{"compound": "bare W(110)", "system": "surface W atom (bonded to 10 W, and to N of the adsorbate; 0.1 Å above the adsorbate-free surface's top heavy atom; one of 2 alike) beside the adsorbed product of the step NH3 → NH2* + H* (NH3 dissociates at a bond to H), coverage 0.88 per nm²", "method": "RPBE ΔSCF on r2SCAN+rVV10 geometries", "remark": "its lab check passed, but had no case like this; the product may have lower forms", "W 4f7/2 core-level binding energy (CLBE, Fermi-level reference, aligned to one measured peak) [eV]": 31.30, "W 4f7/2 binding energy shift relative to the substrate peak [eV]": -0.09}